Simulation summary

an O vacancy with added S near the interface of amorphous Al2O3 on amorphous InGaZnO4, 5.1 Å into the amorphous Al2O3 from interface 1
functional: DFT-r2SCAN
remark: one site in one model; a metastable level in HSE06; the glass itself may hold the carrier; the same calculation in HSE06 missed its lab check
trap energy ET − EV for the +1/0 transition, with respect to the a-InGaZnO4 valence band: 0.49 eV

C_O-H complex near the a-SiO2/a-InGaZnO4 interface, distance from interface 2 into the amorphous InGaZnO4: 6.7 Å
functional: TASK
remark: one site in one model; the glass itself may hold the carrier; the passivant doesn't stay bonded at the defect; a nearby site is lower; a lower state of another sort isn't counted; includes a wider rearrangement of the stack; an unsure charge correction; its depth differs with its charge; the same calculation in HSE06 missed its lab check
trap energy ET − EV for the +7/+3 transition, with respect to the a-InGaZnO4 valence band: 1.69 eV